Simulation summary

Crystal & Symmetry & System & Method & Remark & Computed band gap [eV] & measured \\
\hline
Li₃BrI₂ & Imm2, #44 & (0 1 0) slab, t_film = 13.1 Å & r2SCAN & - & 5.0 & - \\
MgHgZn2S4 & R3m & - & HSEsol & - & 1.9 & - \\
Ba₂CaB₂S₆ & C2/m, #12 & - & M08-SO & - & 5.0 & - \\
barium tin telluride Ba₂SnTe₃ & P3̄m1, #164 & - & HISS+SOC & - & 1.9 & - \\
Cu2FeSnS4 & I-42m & (100) surface, 10.8 Å film & HSE06 & not the ground state; doubtful & 0.4 & bulk Cu2FeSnS4 (I-42m): band gap 1.3 eV \\
Sc2In3N5 & R3m & (11-20) surface, 3.5 Å film & HSE06 & - & 2.2 & - \\
Pd-In-Sn compound Pd₈InSn₂ & Immm, #71 & (0 0 1) slab, t_film = 6.1 Å & r2SCAN & - & 0.0 & - \\
calcium indium nitride Ca₃InN₃ & Cmcm, #63 & (0 0 1) slab, t_film = 10.0 Å & HISS & - & 1.5 & - \\
copper zinc tin sulfide Cu₂ZnSnS₄ & Pmn2₁, #31 & - & SOGGA & doubtful: the gap is so narrow that the bands may be crossed or inverted & 0.1 & - \\
Ga₂AlPAs₂ & Imm2, #44 & (0 1 0) slab, t_film = 5.9 Å & vdW-DF2 & - & 0.5 & - \\
Ir-Rh-Al compound IrRhAl₄ & C2/m, #12 & (0 1 0) slab, t_film = 5.4 Å & PBEsol & - & 0.0 & - \\
SbSeCl & P6₃mc, #186 & sheet, 2-layer-thick film & LDA (VWN) & - & 0.6 & - \\
ordered RhIn₀.₂Al₀.₈ & P4/mmm, #123 & (1 0 1) slab, t_film = 8.7 Å & PBEsol & - & 0.0 & - \\
Au-Cu-Zn compound Au₄Cu₂Zn₃ & - & (001) film, thickness ≈ 12 Å, indices referred to the ordered cell, Ag substituted for the outermost Au & HSE06 & - & 0.0 & - \\
ordered K₁.₇₅Na₀.₂₅O & Imm2, #44 & - & LMBJ & - & 4.9 & - \\
Ti-Rh compound Ti₂Rh & I4/mmm, #139 & (0 0 1) slab, t_film = 4.8 Å & HSE06 & - & 0.0 & bulk Ti2Rh (phase not stated): band gap 0 eV (a metal, no gap) \\